Mg<sub>5</sub>Se<sub>6</sub>Zn (space group C2/m)
functional: PBEsol
electron effective mass: 0.30 m_e

Br<sub>2</sub>O<sub>2</sub>ZnZr (space group P4mm)
functional: PBE+D3(BJ)
electron effective mass: 0.43 m_e

Mo<sub>2</sub>SSe<sub>7</sub>W<sub>2</sub> (space group Cm), +1.5% (100) biaxial strain, out-of-plane dimension fixed
functional: GFN1-xTB (tight binding)
electron effective mass: 0.99 m_e

zinc blende ZnSe (space group F-43m), +1.2% (001) biaxial strain
functional: r2SCAN
electron effective mass: 0.12 m_e
observed: unstrained ZnSe (zincblende, F-43m): electron mass = 0.17 m_e (300 K, density-of-states)

SrPbZr2O6 (space group P4/mmm)
functional: r2SCAN
remark: doubtful
electron effective mass: 0.82 m_e

MgIn2HfO6 (space group P-6m2)
functional: PBE
electron effective mass: 0.71 m_e

Ba2CaWO6 (space group I4/m), -1.2% biaxial strain in the (110) plane
functional: PBEsol
remark: doubtful
electron effective mass: 0.80 m_e

AlBN2 (space group P-4m2), -2.4% biaxial strain in the (001) plane
functional: LDA (VWN)
electron effective mass: 0.50 m_e